* ordered PbZr$_{0.5}$Ti$_{0.5}$O$_3$ [No. 160], Mo dopant on a Pb site, on the 3a site with 9 O neighbours at a mean 2.77 Å: r²SCAN (remark: this charge state isn't settled) off-centre displacement of the Mo atom at charge +1 1.03 Å